First-principles data

* PbNpIrO6 (P-31c): DFT-r2SCAN electron density of states mass 5.6 m_e, effective density of conduction states at 300 K 3.4e+20 per cm³, distance to the next conduction band of its spin 0.00 eV, hole mass 5.7 m_e, hole density of states mass 8.9 m_e, effective density of valence states at 300 K 6.7e+20 per cm³